## low-density non-crystalline InGaZnO4 (mass density 5.53 g/cm³), Zn atom (bonded to 4 O at 1.90 to 2.06 Å), quenched, defect-free, sample ID 2
HSE06 on r²SCAN geometries results
remark: such values missed their lab check; a learned potential made the glass
⁶⁷Zn C_Q: -26.8 MHz